## NaScRuH6 (F-43m), on the lattice of NaYRuH6
GGA-PBEsol results
ε(0): 28.6

## calcium oxide (CaO2) (C2/c, monoclinic)
r²SCAN results
lowest zone-centre optic mode frequency (negative when imaginary): 171.9 1/cm
directionally averaged lattice thermal conductivity κ_L at 300 K: 14.17 W/m-K
average lattice thermal conductivity of the isotopically pure crystal at 300 K: 14.40 W/m-K

## ordered Ge0.7Si0.3 (R3m, rhombohedral), (11-20) biaxial strain, ε = +0.8%
MACE-MPA-0 (machine-learned potential) results
average volume per atom: 22.6 Å³/atom

## magnesium cadmium zinc sulfide (MgCdZnS3) (P3m1, trigonal), (0001) biaxial strain, ε = -2.4%
MACE-MPA-0 (machine-learned potential) results
strain energy: 9.028 meV atom⁻¹
⟨σ_∥⟩ (tension positive): -2.673 GPa

## magnesium ruthenium oxide (MgRuO4) (Pnc2, orthorhombic), (001) biaxial strain, ε = -0.8%
r²SCAN results
average volume per atom: 10.5 Å³/atom

## Bi2STeCl2 (P3m1, trigonal), uniaxial strain ∥ [0001]: +1%
r²SCAN+D3(BJ) results
average volume per atom: 30.8 Å³/atom

## anti-CdCl2-type Y2C, (0001) biaxial strain, ε = -1.6%
HSE results
lowest zone-centre optic mode frequency (negative when imaginary): 132.2 1/cm

## tantalum nitride (Ta2N) (P63/mmc, hexagonal), lattice parameters set to Re2N values
r²SCAN results
average nearest-neighbour interatomic distance: 2.117 Å
Ta-site bond length averaged over the 3 nearest neighbours: 2.117 Å

## strontium tin arsenide (Sr4SnAs) (Cmcm, orthorhombic)
r²SCAN+SOC results
average volume per atom: 35.9 Å³/atom

## scandium bismuth sulfide (ScBiS3) (R3c, rhombohedral), uniaxial strain ∥ [1-100]: -1.6%
HSE results
cell parameter a: 6.757 Å
c-axis lattice parameter: 17.89 Å
D_calc: 4.877 g/cm^3
average nearest-neighbour interatomic distance: 2.584 Å
shortest Sc–neighbor distance in the first coordination shell: 2.542 Å
longest Sc bond length in the first coordination shell: 2.635 Å

## BeAlB (F-43m)
AM05 results
DOS within ~0.2 eV of E_F: 0.041 states/eV per atom

## Ge3SSe2 (C2/c, monoclinic)
BEEF-vdW results
average volume per atom: 22.8 Å³/atom

## MgCd7SSe7 (P3m1, trigonal)
PET-OMAD-S+D3(BJ) (machine-learned potential) results
remark: without LO-TO splitting
ω_max(Γ): 307 1/cm

## Rb5KSOTe (P4mm, tetragonal)
GGA-PBEsol results
elastic stiffness c11: 22.15 GPa
elastic stiffness c12: 4.45 GPa
elastic stiffness c13: 10.55 GPa
elastic stiffness c33: 26.46 GPa
elastic stiffness c44: -2.20 GPa

## Ru2Rh2Co intermetallic (Immm, orthorhombic)
r²SCAN results
net spin moment: 0.37 μB per atom

## ZrTiTe4 (P2/m), -1% uniaxial strain along [001]
optB88-vdW results
strain energy: 0.687 meV atom⁻¹
applied uniaxial stress (σ > 0 for tension): -0.738 GPa

## K2Mg2SbP (P21/m, monoclinic), m/n superlattice, m = 2, n = 2
GGA-PBEsol results
remark: doubtful
ε(0): 12.3

## magnesium nickel oxide (Mg3NiO4) (Pm-3m, cubic), uniaxial strain ∥ [110]: +3%
PBEsol+DMFT results
maximum PM-phase persistent d-shell moment: 1.878 Bohr magnetons
instantaneous d-shell moment (maximum over sites): 1.909 Bohr magnetons

## Ti4Mo intermetallic (I4/m, tetragonal)
r²SCAN+rVV10 results
calculated E_g: 0.00 eV

## Sn2Pb2SSe2Te (Pmm2, orthorhombic)
r²SCAN results
formation energy: -0.48 eV per atom

## Cs2PbCl2At2 (I4/mmm, tetragonal), uniaxial strain ∥ [110]: +1%
BEEF-vdW results
average volume per atom: 49.3 Å³/atom

## ZrPtPdZn (Imm2), on the lattice of ZrPtNiZn
r²SCAN results
remark: without LO-TO splitting
ω_max(Γ): 215 1/cm

## CaSnSeTe (Pmm2, orthorhombic)
GGA-PBEsol results
remark: without LO-TO splitting
ω_max(Γ): 195 1/cm

## CoPdNi2 intermetallic (R3m, rhombohedral), (0001) biaxial strain, ε = -1.2%
PET-OMat-S (machine-learned potential) results
average volume per atom: 11.9 Å³/atom